{"formula": "the reaction COH* → OH* + C* on Si-terminated tetragonal WSi2(112)", "xc": "r2SCAN+rVV10//rev-vdW-DF2", "remark": "not checked against measurements; the surface itself rearranges", "reaction energy (each species adsorbed separately) [eV]": -1.24}